Calculated properties

At the DFT (r2SCAN) level, tungsten digermanide (space group No. 139) (-1% uniaxial deformation along [110]) (remark: without LO-TO splitting) shows a top zone-centre optical mode of 271 cm^-1. At the DFT-PBEsol level, Mg4RhPd2Au (space group R-3m) (-2% uniaxial strain along [0001]) shows a V/N of 15.5 A^3/atom. According to BLYP, Pb4SeTe3 (space group Pmmm) (remark: doubtful: it includes the strain energy of another functional's geometry) has a ΔHf of -0.45 eV/atom. At the PBEsol+DMFT level, intermetallic CrIr3 (space group No. 221) (+3% uniaxial deformation along [111]) shows a maximum dynamically screened moment of a d shell in the paramagnetic state of 1.214 μ_B, a largest instantaneous d-electron local moment of 2.373 μ_B and a mass enhancement factor of 1.922.